HSE06 predicts that interstitial Au in α-Al2O3 in R-3c (in its lowest form at each charge) (remark: a doubtful state; not checked against measurements) has a hydrostatic strain-induced shift in formation energy for charge state q = -1 at ΔV/V = -1.5%, with EF at the valence band maximum of 643 meV, a hydrostatic strain-induced shift in formation energy for charge state q = -1 at ΔV/V = +1.5%, with EF at the valence band maximum of -632 meV, a formation energy at -2% (001) biaxial strain relative to the unstrained crystal, charge state -1, Fermi level at the valence band maximum of 1155 meV, a formation energy at +2% (001) biaxial strain relative to the unstrained crystal, charge state -1, Fermi level at the valence band maximum of -1467 meV, an E_form(ε = -1%) − E_form(ε = 0), uniaxial σ ∥ [100], q = -1, EF = EV, lowest-energy orientation of 142 meV and an E_form(ε = +1%) − E_form(ε = 0), uniaxial σ ∥ [100], q = -1, EF = EV, lowest-energy orientation of -341 meV.